Calculated properties

bare TiN(100), reaction [C9H15N2]* + Ru(tmm)(CO)3 → [C9H15N2]Ru(tmm)(CO)2* + CO (Ru(tmm)(CO)3 = tricarbonyl(trimethylenemethane)ruthenium) at a full inhibitor layer of 1,3-diisopropylimidazol-2-ylidene (bound by IiPr → C9H15N2* + ½ H2; 1.7 per nm²), 1.78 nm² cell
functional: r2SCAN+rVV10
remark: not checked against measurements; from a constrained structure, not a true saddle; its electronic state is in doubt
ΔE‡ relative to the separated reactants: 3.89 eV
surface reaction barrier starting from the adsorbed state: 4.75 eV

amorphous HfO2 film surface with an areal OH density of 6.7/nm², reaction O-[C6H15Si]* + HfCl4 → O-HfCl3* + [C6H15Si]Cl at a full inhibitor layer of butyl(dimethylamino)dimethylsilane (bound by SiMe2(nBu)(NMe2) + H* → SiC6H15* + C2H7N; 2.5 per nm²), 1.19 nm² cell, gas at 10 Pa
functional: transition-state theory on optB88-vdW//r2SCAN+rVV10
remark: not checked against measurements; one patch of a glass that a learned potential made; with estimated vibrations
log10 of the surface reaction rate constant relative to the adsorbed state, k in s⁻¹, T = 250 °C: -10.0

amorphous SiO2 with 4.1 OH per nm², reaction O-[C3H9Si]* + Ir(MeCp)(chd) → O-Ir(chd)* + [C3H9Si]MeCp (Ir(MeCp)(chd) = (1,3-cyclohexadiene)(methylcyclopentadienyl)iridium) at a full inhibitor layer of (dimethylamino)trimethylsilane (bound by SiMe3(NMe2) + H* → SiC3H9* + C2H7N; 2.8 per nm²), less one molecule per cell,, 1.45 nm² cell, gas at 10 Pa
functional: transition-state theory on rev-vdW-DF2//r2SCAN+rVV10
remark: not checked against measurements; from a constrained structure, not a true saddle; one patch of a glass that a learned potential made; the slab has a lower form; with estimated vibrations
log10 of the surface reaction rate constant relative to the adsorbed state, k in s⁻¹, T = 250 °C: -19.8

pristine W(110), reaction C8H20NSi* + H2O → SiMe2(nBu)(NMe2) + OH* at a full inhibitor layer of butyl(dimethylamino)dimethylsilane (bound by SiMe2(nBu)(NMe2) → SiC8H20N* + ½ H2; 2.0 per nm²), 1.48 nm² cell, gas at 10 Pa
functional: transition-state theory on rev-vdW-DF2//r2SCAN+rVV10
remark: r2SCAN+rVV10 missed its lab check on layers' densities and losses; a higher saddle may lie on the way; the loss may only thin the layer
log10(r_net / s⁻¹) per site at 150 °C, competing reactions neglected: -5.4
log10(r_net / s⁻¹) per site at 250 °C, competing reactions neglected: -4.2
log10(r_net / s⁻¹) per site at 350 °C, competing reactions neglected: -3.4
log10(r_net / s⁻¹) per site at 450 °C, competing reactions neglected: -2.8

pristine Cu(111), reaction Ru(EtCp)2 → C14H17Ru* + H* (by C-H scission; Ru(EtCp)2 = bis(ethylcyclopentadienyl)ruthenium) at a full inhibitor layer of butylsilane (bound by SiH3(nBu) → SiC4H11* + ½ H2; 6.1 per nm²), less one molecule per cell,, 1.48 nm² cell
functional: r2SCAN+rVV10
remark: an unconfirmed saddle
length of the reacting C–H bond in the transition-state structure: 1.81 Å
length of the reacting H–Cu bond in the transition-state structure: 1.59 Å
length of the reacting C–Cu bond in the transition-state structure: 2.30 Å

Ru(0001) with 1 ML of H in fcc hollow sites, reaction MoOCl4 → MoCl4* + O*, 1.01 nm² cell
functional: RPBE//r2SCAN+rVV10
remark: r2SCAN+rVV10 missed its lab check on barriers; crowded by its periodic images; the adsorbed molecule is an ion
surface reaction barrier starting from the adsorbed state: 2.29 eV